DFT results

At the harmonic transition-state theory on r2SCAN+rVV10//rev-vdW-DF2 level, the reaction Rh(C2H4)2(Cp)* + O* → Rh(C2H4)2* + cyclo[CH(O)CHCHCHCH]* on Rh(111) precovered with 10.2 O per nm² (A = 1.57 nm²) (remark: the same calculation in rev-vdW-DF2 missed its lab check on clean surfaces' barriers; includes a transfer of charge that depends on the cell, and is probably overstated; the energy of spin polarization is rev-vdW-DF2's; only an estimate, as no saddle converged; the slab's lower magnetic state isn't used; may be too fast, as any rise to the separated fragments isn't counted) shows a log₁₀(k1/s⁻¹), forward step, per site with θ = 1 for each adsorbed reactant, T = 200 °C of -1.9, a log₁₀(k1/s⁻¹), forward step, per site with θ = 1 for each adsorbed reactant, T = 300 °C of 0.9 and a log₁₀(k1/s⁻¹), forward step, per site with θ = 1 for each adsorbed reactant, T = 400 °C of 2.8. At the harmonic transition-state theory on r2SCAN+rVV10//rev-vdW-DF2 level, the reaction Al(hfac)I* → Al(hfac)* + I* on Al/Cu-terminated η2-CuAl(001) (axes b < c < a) (hfac: hexafluoroacetylacetonate) (remark: the same calculation in rev-vdW-DF2 missed its lab check on barriers) shows a log10 k_fwd (s⁻¹) at 200 °C of 6.3, a log10 k_fwd (s⁻¹) at 300 °C of 7.4, a log10 k_fwd (s⁻¹) at 400 °C of 8.2 and a log10 of the reverse reaction rate per site in s⁻¹ at unit coverages and 300 °C of 11.6. At the harmonic transition-state theory on r2SCAN+rVV10//rev-vdW-DF2 level, the elementary step TiCl₄(ads) + H(ads) → TiCl₃(ads) + HCl(ads) on C54-TiSi₂(111) (Si termination) precovered with 17.6 H nm⁻² (A = 1.36 nm²) (remark: the same calculation in rev-vdW-DF2 missed its lab check on clean surfaces' barriers; the surface itself rearranges; the layer has a lower arrangement that the search missed; the barrier may be too high, as the path starts above the reactants' lowest state; the layer rearranges into a higher form than its reference, and a lower one may exist; the search may have missed a lower arrangement of the layer; may include a further rebuilding of the surface; may be too fast, as any rise to the separated fragments isn't counted) shows a log₁₀(k1/s⁻¹), forward step, per site with θ = 1 for each adsorbed reactant, T = 200 °C of -8.8, a log₁₀(k1/s⁻¹), forward step, per site with θ = 1 for each adsorbed reactant, T = 300 °C of -4.9 and a log₁₀(k1/s⁻¹), forward step, per site with θ = 1 for each adsorbed reactant, T = 400 °C of -2.2. At the harmonic transition-state theory on r2SCAN+rVV10//rev-vdW-DF2 level, (CH₃)₃CNH₂* → CH₃C(CH₂)(CH₃)NH₂* + H* on Mo(110) precovered with 1.7 C₆H₆/nm² (A = 1.75 nm²) (remark: the same calculation in rev-vdW-DF2 missed its lab check on clean surfaces' barriers; may be too fast, as any rise to the separated fragments isn't counted) shows a log10 k_fwd (s⁻¹) at 200 °C of 7.7, a log10 k_fwd (s⁻¹) at 300 °C of 8.5 and a log10 k_fwd (s⁻¹) at 400 °C of 9.1. According to harmonic transition-state theory on optB88-vdW//rev-vdW-DF2, the reaction ZrCpCl3* → ZrCl3* + (Cp)* on Al-terminated D023-ZrAl3(110) (remark: the same calculation in rev-vdW-DF2 missed its lab check on barriers; DFT didn't follow the whole path) has a log10 k_fwd (s⁻¹) at 200 °C of 1.0, a log10 k_fwd (s⁻¹) at 300 °C of 3.2, a log10 k_fwd (s⁻¹) at 400 °C of 4.8, a log10 of the reverse reaction rate per site in s⁻¹ at unit coverages and 300 °C of 6.1 and a log10 of the probability of reaction per surface impingement from the gas at 300 °C of -1.3. At the harmonic transition-state theory on optB88-vdW//rev-vdW-DF2 level, the Pt(CH₂CHCH₂)* + O* → Pt(CH₂CCH₂)* + OH* step on the (111) surface of Pt (remark: the same calculation in rev-vdW-DF2 missed its lab check on barriers) shows a log₁₀(k1/s⁻¹), forward step, per site with θ = 1 for each adsorbed reactant, T = 200 °C of -0.9, a log₁₀(k1/s⁻¹), forward step, per site with θ = 1 for each adsorbed reactant, T = 300 °C of 1.5, a log₁₀(k1/s⁻¹), forward step, per site with θ = 1 for each adsorbed reactant, T = 400 °C of 3.2 and a log10 of the reverse reaction rate per site in s⁻¹ at unit coverages and 300 °C of 4.2. At the harmonic transition-state theory on optB88-vdW//rev-vdW-DF2 level, the loss of Cl from Al(CH₃CH(CH₂)CH₃)Cl* to form Al(CH₃CH(CH₂)CH₃)* and Cl* on the mixed Al/Ru termination of RuAl(110) (remark: the same calculation in rev-vdW-DF2 missed its lab check on barriers) shows a log10 k_fwd (s⁻¹) at 200 °C of 9.8, a log10 k_fwd (s⁻¹) at 300 °C of 10.4, a log10 k_fwd (s⁻¹) at 400 °C of 10.7 and a log10 of the reverse reaction rate per site in s⁻¹ at unit coverages and 300 °C of 11.5. At the harmonic transition-state theory on RPBE//rev-vdW-DF2 level, dissociation of adsorbed SiHCl₃ into SiCl₃* and H* on the Ru/Si-terminated (110) surface of CsCl-type RuSi at a Cl precoverage of 7.2 nm⁻² (A = 0.97 nm²) (remark: the layer rearranges into a higher form than its reference, and a lower one may exist; a lower path may have been missed; DFT didn't follow the whole path; may be too fast, as any rise to the separated fragments isn't counted; the reactant is unbound in this method, so this means little) shows a log10 k_fwd (s⁻¹) at 200 °C of -10.3, a log10 k_fwd (s⁻¹) at 300 °C of -6.5 and a log10 k_fwd (s⁻¹) at 400 °C of -3.7. At the harmonic transition-state theory on optB88-vdW//rev-vdW-DF2 level, the reaction Co(iPr-amd)2* → Co(CH3CH(CH3)NC(CH3)NC(CH3)CH3)(iPr-amd)* + H* on Co/Si-terminated CoSi(100) precovered with 0.6 iPr-amd per nm² (1.56 nm² cell, iPr-amd: N,N'-diisopropylacetamidinate) (remark: the same calculation in rev-vdW-DF2 missed its lab check on clean surfaces' barriers; an adsorbed state may be short-lived; DFT didn't follow the whole path; may be too fast, as any rise to the separated fragments isn't counted) shows a log10 k_fwd (s⁻¹) at 200 °C of -2.4, a log10 k_fwd (s⁻¹) at 300 °C of 0.2 and a log10 k_fwd (s⁻¹) at 400 °C of 2.1. At the harmonic transition-state theory on RPBE//rev-vdW-DF2 level, cod* + O* -> cyclo[CH₂CH₂CHCHCH₂CHCHCH]* + OH* on iridium (100) (cod: 1,5-cyclooctadiene) shows a log₁₀(k1/s⁻¹), forward step, per site with θ = 1 for each adsorbed reactant, T = 200 °C of 2.2, a log₁₀(k1/s⁻¹), forward step, per site with θ = 1 for each adsorbed reactant, T = 300 °C of 4.0, a log₁₀(k1/s⁻¹), forward step, per site with θ = 1 for each adsorbed reactant, T = 400 °C of 5.3 and a log10 of the reverse reaction rate per site in s⁻¹ at unit coverages and 300 °C of -1.1. According to harmonic transition-state theory on r2SCAN+rVV10//rev-vdW-DF2, the reaction SiH₄* + F* → SiH₃* + HF* on the Si/Ti-terminated Ti₅Si₃(0001) surface (remark: the same calculation in rev-vdW-DF2 missed its lab check on barriers; run without spin, with rev-vdW-DF2's change with spin added; the program warned about an electronic state; a lower path, on which other bonds change too, may exist; a much lower path may exist) has a log₁₀(k1/s⁻¹), forward step, per site with θ = 1 for each adsorbed reactant, T = 200 °C of -20.2, a log₁₀(k1/s⁻¹), forward step, per site with θ = 1 for each adsorbed reactant, T = 300 °C of -14.3, a log₁₀(k1/s⁻¹), forward step, per site with θ = 1 for each adsorbed reactant, T = 400 °C of -10.1 and a log10 of the reverse reaction rate per site in s⁻¹ at unit coverages and 300 °C of 7.0. At the harmonic transition-state theory on optB88-vdW//rev-vdW-DF2 level, the reaction tmm* → CH2C(CH)CH2* + H* on Al-terminated NiAl(100) (tmm: trimethylenemethane) (remark: the same calculation in rev-vdW-DF2 missed its lab check on barriers) shows a log10 k_fwd (s⁻¹) at 200 °C of -1.5, a log10 k_fwd (s⁻¹) at 300 °C of 1.1, a log10 k_fwd (s⁻¹) at 400 °C of 2.9 and a log10 of the reverse reaction rate per site in s⁻¹ at unit coverages and 300 °C of -1.9. According to harmonic transition-state theory on rev-vdW-DF2, the reaction CH2CCHC* → CH2CCC* + H* on Co/Si-terminated CoSi2(110) (remark: this method missed its lab check on barriers) has a log10 k_fwd (s⁻¹) at 200 °C of 3.8, a log10 k_fwd (s⁻¹) at 300 °C of 5.5, a log10 k_fwd (s⁻¹) at 400 °C of 6.7 and a log10 of the reverse reaction rate per site in s⁻¹ at unit coverages and 300 °C of 8.8. At the harmonic transition-state theory on rev-vdW-DF2 level, RuOF₄(a) → RuF₄(a) + O(a) on the Ru(0001) surface with a preadsorbed fluorine density of 11.8 atoms/nm² (A = 1.02 nm²) (remark: this method missed its lab check on clean surfaces' barriers; may be too fast, as any rise to the separated fragments isn't counted) shows a log10 k_fwd (s⁻¹) at 200 °C of -2.5, a log10 k_fwd (s⁻¹) at 300 °C of -0.4, a log10 k_fwd (s⁻¹) at 400 °C of 1.1 and a log10 of the reactive sticking coefficient at 300 °C, neglecting site blocking by the layer of -14.5. According to harmonic transition-state theory on optB88-vdW//rev-vdW-DF2, H₂O* → OH* + H* on the Al-terminated Ni₂Al₃(101̄1) surface (remark: the same calculation in rev-vdW-DF2 missed its lab check on barriers) has a log10 k_fwd (s⁻¹) at 200 °C of 11.5, a log10 k_fwd (s⁻¹) at 300 °C of 11.6, a log10 k_fwd (s⁻¹) at 400 °C of 11.7, a log10 of the reverse reaction rate per site in s⁻¹ at unit coverages and 300 °C of -3.0 and a log10 of the probability of reaction per surface impingement from the gas at 300 °C of 0.0. At the harmonic transition-state theory on RPBE//rev-vdW-DF2 level, the hexagonal MoSi₂(101̄1) surface reaction SiH₄(ad) + I(ad) → SiH₃(ad) + HI(ad) (Si termination) (remark: the surface itself rearranges; only an estimate, as no saddle converged) shows a log₁₀(k1/s⁻¹), forward step, per site with θ = 1 for each adsorbed reactant, T = 200 °C of -4.5, a log₁₀(k1/s⁻¹), forward step, per site with θ = 1 for each adsorbed reactant, T = 300 °C of -1.8, a log₁₀(k1/s⁻¹), forward step, per site with θ = 1 for each adsorbed reactant, T = 400 °C of 0.1 and a log10 of the reverse reaction rate per site in s⁻¹ at unit coverages and 300 °C of 5.0. According to harmonic transition-state theory on r2SCAN+rVV10//rev-vdW-DF2, the reaction Al(EtCp)(CH3)* → Al(CH3)* + (EtCp)* on Al/Ir-terminated IrAl(110) (remark: the same calculation in rev-vdW-DF2 missed its lab check on barriers; an adsorbate's ring lies on the surface, and has nearly left its metal) has a log10 k_fwd (s⁻¹) at 200 °C of 8.8, a log10 k_fwd (s⁻¹) at 300 °C of 9.6 and a log10 k_fwd (s⁻¹) at 400 °C of 10.1. At the harmonic transition-state theory on RPBE//rev-vdW-DF2 level, SiHCH₃(ads) → SiCH₃(ads) + H(ads) on NiSi(010) (Ni/Si termination, b < a < c) (remark: no saddle was found on the path) shows a log10 k_fwd (s⁻¹) at 200 °C of 11.8, a log10 k_fwd (s⁻¹) at 300 °C of 12.1, a log10 k_fwd (s⁻¹) at 400 °C of 12.4 and a log10 of the reverse reaction rate per site in s⁻¹ at unit coverages and 300 °C of 10.1. At the harmonic transition-state theory on r2SCAN+rVV10//rev-vdW-DF2 level, the reaction WOF₄* → WF₄* + O* on Si-terminated tetragonal WSi₂(112) precovered with 4.8 CH₃ per nm² (A = 1.24 nm²) (remark: the same calculation in rev-vdW-DF2 missed its lab check on clean surfaces' barriers; the surface itself rearranges; the layer rearranges into a higher form than its reference, and a lower one may exist; a lower path may have been missed; DFT didn't follow the whole path; may be too fast, as any rise to the separated fragments isn't counted) shows a log10 k_fwd (s⁻¹) at 200 °C of -0.5, a log10 k_fwd (s⁻¹) at 300 °C of 1.5, a log10 k_fwd (s⁻¹) at 400 °C of 3.0 and a log10 of the reactive sticking coefficient at 300 °C, neglecting site blocking by the layer of -11.2.